[r²SCAN+rVV10] Pt2SbAs3 (P21), (010) surface: γ_surf = 1.31 J m-2
[r2SCAN] orthorhombic CoMnGe (210) surface: work function φ = 4.60 eV
[r2SCAN] Zr6HfSc2N9 (P-31m, #162): magnetic moment per atom = 0.00 μB/atom
[r2SCAN] W7LaCa7SbO32 (P-4, #81): calculated band gap = 4.13 eV
[r²SCAN+rVV10] LiBa3LaTeO8 (Cmcm): heat of formation = -2.70 eV/atom
[r2SCAN] Ga2Ni3Ge (20-21) surface (P6/mmm, #191), without spin polarization: γ_surf = 1.58 J m-2
[r2SCAN] Zn4PSeSBr (101) surface (I-4, #82): γ_surf = 0.55 J m-2
[r2SCAN] Ta4Hf3ScBa8O24 (P3m1, #156): volume = 14.5 A^3/atom
[r2SCAN] WTaN2 (P-6m2, #187): volume = 10.5 A^3/atom
[r²SCAN+rVV10] SnHgCuCsS4 (C2, #5): surface energy weighted by Wulff facet area fractions = 0.30 J m-2, E_f of a 5 nm nanoparticle = -0.552 eV/atom
[r²SCAN+rVV10] monoclinic tantalum trisulphide (P2_1/m, #11): heat of formation = -0.96 eV/atom
[the study of doping limits (r²SCAN, against HSE06's band edges)] Li3Y7Ge2S8 (P-1): n-type pinning energy below the CBM = -0.92 eV